Relaxed structures from a DFT study of these cases:
- an O vacancy with added H near the interface of SiO2 on Si0.75Ge0.25(001) strained to Si
- an O vacancy near the interface of SiO2 on Si0.75Ge0.25(001) strained to Si

They can include metastable forms and reference structures, such as a clean host or a free molecule. Learned potentials proposed many of the starting structures, and made any amorphous part.

A periodic cell (Ge20H7O68Si113, charge +1), relaxed in r2SCAN:
208
Lattice="10.8886 0 0 0 10.8886 0 0.5327 0.1803 30.2467" pbc="T T T"
O 2.825 8.203 0.148
O 8.341 2.708 0.253
Si 4.419 4.122 0.63
Si 1.67 7.108 0.594
Si 3.947 9.326 0.616
Si 1.282 1.295 0.708
Si 9.151 9.102 0.735
Si 7.261 1.567 0.765
Si 9.449 3.781 0.846
Si 7.458 7.377 0.751
Si 2.821 5.416 1.838
Si 5.586 8.202 1.934
Si 2.825 0.039 1.959
Si 5.686 2.767 2.048
Si 8.318 5.524 1.966
Si 0.1 8.202 1.961
Si 8.3 10.844 2.091
Si 0.052 2.609 2.189
Si 4.216 1.4 3.314
Si 1.51 4.074 3.314
Si 4.207 6.77 3.253
Si 1.473 9.551 3.337
Si 6.998 4.144 3.396
Si 9.702 6.803 3.368
Si 6.857 9.545 3.401
Si 9.617 1.269 3.52
Si 2.868 8.163 4.645
Si 2.879 2.755 4.703
Ge 5.525 5.431 4.741
Si 8.296 8.177 4.704
Si 8.308 2.744 4.775
Ge 0.137 5.405 4.751
Ge 0.125 10.807 4.842
Ge 5.505 10.901 4.777
Ge 1.523 1.39 6.138
Ge 1.528 6.826 6.122
Ge 6.938 6.823 6.131
Si 4.152 9.489 6.128
Ge 6.925 1.394 6.169
Si 9.661 4.05 6.167
Si 4.186 4.062 6.165
Si 9.607 9.461 6.19
Si 11.01 2.712 7.542
Si 2.848 5.433 7.536
Si 8.292 5.411 7.507
Si 10.995 8.134 7.534
Si 5.536 8.173 7.51
Si 2.841 10.861 7.517
Si 8.281 10.866 7.54
Si 5.543 2.728 7.556
Si 4.184 1.339 8.881
Si 9.636 1.353 8.896
Si 1.493 4.053 8.893
Si 6.948 4.061 8.894
Si 4.187 6.82 8.893
Si 9.627 6.768 8.876
Si 1.469 9.514 8.874
Si 6.908 9.499 8.884
Si 8.279 8.137 10.226
Si 2.866 2.709 10.252
Si 8.3 2.71 10.282
Ge 5.554 5.421 10.26
Ge 10.956 5.372 10.272
Si 2.838 8.204 10.256
Ge 5.517 10.841 10.283
Ge 10.975 10.844 10.288
Ge 1.457 6.818 11.613
Si 9.578 9.461 11.647
Ge 6.92 1.338 11.679
Ge 1.517 1.35 11.673
Si 4.212 4.036 11.652
Si 9.618 4.026 11.728
Ge 6.936 6.805 11.688
Si 4.158 9.507 11.725
Si 2.871 5.454 12.938
Si 10.909 8.109 13.012
Si 8.227 10.774 13.043
Si 5.554 2.711 13.076
Si 11.021 2.676 13.064
Si 8.247 5.388 13.094
Si 5.54 8.158 13.071
Si 2.834 10.882 13.131
Si 9.624 1.24 14.321
Si 1.528 4.151 14.307
Si 1.418 9.415 14.341
Si 4.195 6.751 14.382
Si 9.55 6.791 14.436
Si 4.228 1.388 14.511
Si 6.912 4.025 14.494
Si 6.853 9.481 14.495
Si 8.35 2.616 15.73
Si 3.212 3.195 15.654
Ge 11.011 5.446 15.718
Si 2.811 8.106 15.685
Si 10.954 10.736 15.677
Ge 5.356 5.257 15.893
Si 8.159 8.054 15.868
Ge 5.546 10.911 15.961
O 1.157 0.91 16.363
Si 10.087 3.649 16.923
Si 1.609 6.666 17.069
Si 3.961 9.529 17.113
Si 9.373 9.656 17.133
Si 7.299 1.133 17.21
O 2.452 2.91 17.264
Si 0.902 2.126 17.397
Ge 6.799 6.838 17.542
O 8.357 10.848 17.57
O 2.548 5.552 17.827
H 3.009 10.397 17.864
H 6.05 3.992 17.964
Si 3.443 4.262 18.187
H 9.746 4.051 18.297
O 0.954 7.494 18.289
Si 5.34 8.439 18.617
O 9.812 9.05 18.589
O 7.018 1.848 18.659
O 0.576 1.446 18.821
Si 6.666 3.361 19.129
Si 10.577 7.777 19.234
O 9.618 6.465 19.257
O 5.995 9.749 19.389
O 7.925 4.321 19.526
Si 8.093 5.948 19.512
O 4.699 7.492 19.797
Si 10.997 1.311 20.375
O 5.667 3.289 20.382
O 9.39 1.177 20.623
O 11.127 8.184 20.691
O 4.749 0.847 20.812
Si 5.693 10.422 20.846
O 0.613 2.671 21.047
O 7.738 6.44 21.022
O 0.773 10.83 20.954
O 3.21 2.916 21.236
Si 4.721 2.383 21.337
Si 4.549 7.728 21.404
O 7.097 10.892 21.46
O 1.637 5.008 21.635
Si 11.01 9.499 21.634
O 4.927 9.278 21.715
Si 8.641 0.277 21.77
O 3.028 7.344 21.78
O 9.423 9.754 21.849
Si 1.79 3.392 21.874
O 5.515 6.761 22.253
Si 7.006 6.184 22.456
Si 2.336 6.123 22.585
O 5.303 2.541 22.836
O 6.985 4.607 22.841
O 0.843 9.222 23.04
O 8.744 1.013 23.195
O 1.58 2.908 23.388
O 3.484 5.285 23.356
O 1.325 6.72 23.681
O 7.691 7.013 23.656
Si 6.222 3.505 23.769
H 2.021 3.339 24.13
Si 0.675 8.106 24.202
O 10.017 7.813 24.463
O 7.217 2.565 24.618
Si 8.122 1.223 24.67
O 5.323 4.304 24.85
Si 3.944 5.131 24.89
Si 8.607 7.258 24.969
O 7.243 10.804 25.105
O 1.365 8.627 25.544
O 2.754 4.251 25.559
O 4.12 6.581 25.56
O 9.359 1.472 25.678
O 8.771 5.842 25.75
O 5.475 8.855 25.936
O 7.995 8.392 25.955
Si 6.918 9.589 26.144
H 2.841 10.615 26.083
O 0.775 2.71 26.385
Si 4.587 7.688 26.652
Si 2.169 9.455 26.678
Si 10.168 2.246 26.839
Si 2.045 3.587 26.856
O 9.363 3.614 27.198
Si 8.989 5.196 27.221
O 3.284 8.418 27.278
O 3.132 2.632 27.564
O 5.286 4.194 27.642
O 6.944 10.236 27.632
O 1.645 4.792 27.841
O 5.439 6.873 27.774
O 1.128 9.975 27.804
O 10.195 6.033 27.936
O 5.391 1.482 27.966
O 10.338 1.18 28.056
O 7.617 5.367 28.05
Si 4.581 2.85 28.241
Si 6.038 5.471 28.331
Si 6.165 0.263 28.713
Si 0.59 5.545 28.8
Si 11.023 10.785 28.79
O 9.922 9.757 29.404
O 1.386 6.759 29.51
O 5.115 10.215 29.524
H 7.708 7.325 29.563
O 7.231 0.951 29.705
O 4.428 3.14 29.829
O 10.931 4.476 29.872
O 5.783 5.38 29.938
H 2.355 2.431 29.986
O 0.933 0.391 30.101
